We ran PBEsol on the band of the rock of CH3 bonded to N (the 3rd highest in wavenumber of 3 such; 2 modes per cell) at the reacting site after the step SiMe3(NMe2) → SiMe3* + NMe2* on clean silicon (100) surface with p(2×2) dimer buckling (1.2 nm² cell) (remark: not checked against measurements; the product may have lower forms) and found that its out-of-plane IR intensity per cell is 0.3 km/mol.